{"compound": "Ti3InC2", "space_group": "P63/mmc", "method": "r2SCAN meta-GGA", "density [g/cc]": 5.84, "energy relative to the most stable decomposition products [meV per atom]": -16, "cohesive energy [eV per atom]": 6.17, "density of states at the Fermi level [per eV per atom]": 0.27}
{"compound": "6H-BaTcO3", "space_group": "P63/mmc", "method": "r2SCAN meta-GGA", "density [g/cc]": 6.93, "energy relative to the most stable decomposition products [meV per atom]": -73, "cohesive energy [eV per atom]": 5.77}
{"compound": "Mn2Ga3", "space_group": "I4/mmm", "method": "r2SCAN meta-GGA", "density [g/cc]": 7.29, "energy relative to the most stable decomposition products [meV per atom]": 89, "cohesive energy [eV per atom]": 3.11, "density of states at the Fermi level [per eV per atom]": 0.29}
{"compound": "Al1 Cs3 Te3", "space_group": "P21/c", "method": "r²SCAN+rVV10", "density [g/cc]": 4.33, "energy relative to the most stable decomposition products [meV per atom]": -68, "cohesive energy [eV per atom]": 3.12}
{"compound": "marcasite-type ruthenium diarsenide", "method": "r2SCAN meta-GGA", "density [g/cc]": 8.24, "energy relative to the most stable decomposition products [meV per atom]": -139, "cohesive energy [eV per atom]": 4.46, "experimental value": "density = 8.364 g/cm³ (loellingite, 298 K)"}
{"compound": "Bi1 O7 Ru2", "space_group": "I212121", "method": "r2SCAN meta-GGA", "density [g/cc]": 6.58, "energy relative to the most stable decomposition products [meV per atom]": 94, "cohesive energy [eV per atom]": 4.46, "density of states at the Fermi level [per eV per atom]": 0.17}
{"compound": "Sr3In(BO3)3", "space_group": "R-3", "method": "r2SCAN meta-GGA", "density [g/cc]": 4.67, "energy relative to the most stable decomposition products [meV per atom]": -17, "cohesive energy [eV per atom]": 6.11}
{"compound": "Hg1 Se4 Si1 Tl2", "space_group": "I-42m", "method": "r2SCAN meta-GGA", "density [g/cc]": 7.14, "energy relative to the most stable decomposition products [meV per atom]": 9, "cohesive energy [eV per atom]": 2.91, "experimental value": "density = 7.39 g/cm³ (tetragonal, X-ray density)"}
{"compound": "La2 Os1", "space_group": "Pnma", "method": "revTPSS", "density [g/cc]": 9.75, "density of states at the Fermi level [per eV per atom]": 0.68}
{"compound": "Si1 W1", "space_group": "P213", "method": "r2SCAN meta-GGA", "density [g/cc]": 12.26, "energy relative to the most stable decomposition products [meV per atom]": 78, "cohesive energy [eV per atom]": 6.48, "density of states at the Fermi level [per eV per atom]": 0.52}
{"compound": "Mg3 Ni1", "space_group": "P42/mnm", "method": "revTPSS", "density [g/cc]": 2.81, "density of states at the Fermi level [per eV per atom]": 0.59}
{"compound": "alpha-boron", "space_group": "R-3m", "method": "r²SCAN+rVV10", "density [g/cc]": 2.49, "energy relative to the most stable decomposition products [meV per atom]": 0, "cohesive energy [eV per atom]": 6.30, "experimental value": "B (amorphous): density = 2.35 g/cm³; B (β-rhombohedral, R-3m): cohesive energy = 137 kcal/mol (heat of sublimation at 298 K)"}
{"compound": "Ge2 La3 Ni1", "space_group": "Pnma", "method": "r2SCAN meta-GGA", "density [g/cc]": 6.52, "energy relative to the most stable decomposition products [meV per atom]": 2, "cohesive energy [eV per atom]": 4.85, "density of states at the Fermi level [per eV per atom]": 0.37}
{"compound": "Al1 O3 Sb1", "space_group": "R-3", "method": "r²SCAN+rVV10", "density [g/cc]": 4.70, "energy relative to the most stable decomposition products [meV per atom]": 1, "cohesive energy [eV per atom]": 5.43}
{"compound": "MoMnB3", "space_group": "Cmcm", "method": "r2SCAN meta-GGA", "density [g/cc]": 6.81, "cohesive energy [eV per atom]": 5.84, "density of states at the Fermi level [per eV per atom]": 0.355}
{"compound": "Al1 Ni2 Th1", "space_group": "Pmma", "method": "r2SCAN meta-GGA", "density [g/cc]": 9.00, "energy relative to the most stable decomposition products [meV per atom]": 48, "cohesive energy [eV per atom]": 5.23, "density of states at the Fermi level [per eV per atom]": 0.62}
{"compound": "Li1 P2 Se6 V1", "space_group": "C2", "method": "r²SCAN+rVV10", "density [g/cc]": 4.33, "energy relative to the most stable decomposition products [meV per atom]": -22, "cohesive energy [eV per atom]": 3.58}
{"compound": "BaICl", "space_group": "Pnma", "method": "r²SCAN+rVV10", "density [g/cc]": 4.18, "energy relative to the most stable decomposition products [meV per atom]": 121, "cohesive energy [eV per atom]": 4.16, "experimental value": "BaICl (Pnma): density = 4.6 g/cm³ (Eu-doped)"}
{"compound": "Ga1 Ge2 Na5", "space_group": "P21/m", "method": "r2SCAN meta-GGA", "density [g/cc]": 2.62, "energy relative to the most stable decomposition products [meV per atom]": -32, "cohesive energy [eV per atom]": 2.20}
{"compound": "Co1 Ge4 Ni4 Ra2", "space_group": "C2/m", "method": "r2SCAN meta-GGA", "density [g/cc]": 7.76, "energy relative to the most stable decomposition products [meV per atom]": 47, "cohesive energy [eV per atom]": 4.15, "density of states at the Fermi level [per eV per atom]": 0.53}
{"compound": "Ac6 Pt1 Te5", "space_group": "C2/m", "method": "vdW-DF-cx", "density [g/cc]": 8.52, "energy relative to the most stable decomposition products [meV per atom]": 1, "density of states at the Fermi level [per eV per atom]": 0.46}
{"compound": "ytterbium niobate (YbNbO4)", "space_group": "C2/c", "method": "r2SCAN meta-GGA", "density [g/cc]": 7.67, "energy relative to the most stable decomposition products [meV per atom]": -96, "cohesive energy [eV per atom]": 6.57}
{"compound": "chalcopyrite-type CuPN2", "method": "r2SCAN meta-GGA", "density [g/cc]": 5.32, "energy relative to the most stable decomposition products [meV per atom]": 16, "cohesive energy [eV per atom]": 4.48}
{"compound": "In2 P4 Sn1 Zn1", "space_group": "I-42m", "method": "r2SCAN meta-GGA", "density [g/cc]": 4.62, "energy relative to the most stable decomposition products [meV per atom]": 8, "cohesive energy [eV per atom]": 3.20}